Computed values

formula, symmetry, functional, theoretical direct QP gap (G₀W₀+SOC) [eV], theoretical offset of the smallest direct gap above the band gap in G0W0 with SOC [eV]
PdP₄F₁₂, I4̄3m, G₀W₀@r²SCAN (with r²SCAN's spin-orbit coupling added), 7.66, 0.00
BaGa₂SiS₆, P1, G₀W₀@r²SCAN (with r²SCAN's spin-orbit coupling added), 4.48, 0.15
Zn₃BeTe₄, I4̄2m, G₀W₀@r²SCAN (with r²SCAN's spin-orbit coupling added), 2.82, 0.00
PdSnSe₃, C2/m, G₀W₀@r²SCAN (with r²SCAN's spin-orbit coupling added), 1.77, 0.23
Ag₆MgS₄, P4₂/nmc, G₀W₀@r²SCAN (with r²SCAN's spin-orbit coupling added), 1.73, 0.02
InSnCl3, R-3, G₀W₀@r²SCAN (with r²SCAN's spin-orbit coupling added), 4.50, 0.09
ordered Mg₀.₅Cd₀.₅SnAs₂, I4̄, G₀W₀@r²SCAN (with r²SCAN's spin-orbit coupling added), 0.82, 0.00
CsLaCdSe₃, Cmcm, G₀W₀@r²SCAN (with r²SCAN's spin-orbit coupling added), 3.36, 0.00
CdAl₄Sb₄S, R3m, G₀W₀@r²SCAN (with r²SCAN's spin-orbit coupling added), 1.36, 0.00
Te5O4F22, I41/a, G₀W₀@r²SCAN (with r²SCAN's spin-orbit coupling added), 7.46, 0.00
TlInS₂-III, -, G₀W₀@r²SCAN (with r²SCAN's spin-orbit coupling added), 2.12, 1.11
Cs3GaSe3, P21/c, G₀W₀@r²SCAN (with r²SCAN's spin-orbit coupling added), 4.05, 0.09